Calculated properties

We ran HISS + one-dimensional multiphonon theory with HSE06 coupling on Va_O–N_O in c-diindium trioxide (net spin 1 μB at charge +2 and 0 μB at charge +1, in a metastable form at charge +1) (remark: one charge is never the lowest (negative U); the host also self-traps holes; the repulsion is overstated; depends on where the coupling is taken; such values missed their lab check badly, and real capture can be far faster) and found that its direct multiphonon capture cross-section at 300 K (hole capture at charge +1) is 1.6e-21 cm².
We ran HSE06 on a vacancy of O next to a vacancy of O in α-quartz SiO2 (P3221) (net spin 0 μB at charge 0 and 1 μB at charge -1, in a metastable form at charge 0) (remark: such values missed their lab check) and found that its emission width at 0 K (hole capture at charge -1) is 0.59 eV.